Computed values

## I8Mo3 (P-3m1)
HSE06 results
theoretical bandgap: 0.00 eV

## Ca3Ag3Zn8 (Immm), neutral Zn vacancy, Zn-rich
r²SCAN+rVV10 results
energy of formation: 0.93 eV